Computed values

CoTiO3 (R-3, no. 148)
functional: optB88-vdW+U
magnetic moment: 0.60 μB/atom

ZnCuSi2O6 (Cm)
functional: r2SCAN
magnetic moment: 0.10 μB/atom